Calculated properties

| Formula | Space group | System | Functional | Remark | Midgap formation energy [eV] | Stable charge state q at midgap E_F [e] |
|---|---|---|---|---|---|---|
| zircon-type ZrSiO4 | - | substitutional boron impurity at the oxygen site, each chemical potential set to the energy per atom of the pure element | r²SCAN with HSE06 band edges | not checked against measurements | 7.37 | 3 |
| rhombohedral LaAlO3 | R-3c, No. 167 | substitutional cerium impurity at the aluminum site, each chemical potential set to the energy per atom of the pure element | r²SCAN with HSE06 band edges | not converged with the cell's size; not checked against measurements | 2.72 | 1 |
| galena (PbS) | Fm-3m | interstitial Ni, with the pure elements as reservoirs | rev-vdW-DF2 with HSE06 band edges | a lower state may be missing; not checked against measurements | 1.24 | 0.00 |
| LiNbO3-type LiTaO3 | - | substitutional phosphorus impurity at the tantalum site, each chemical potential set to the energy per atom of the pure element | r²SCAN with HSE06 band edges | not checked against measurements | 4.96 | 0.00 |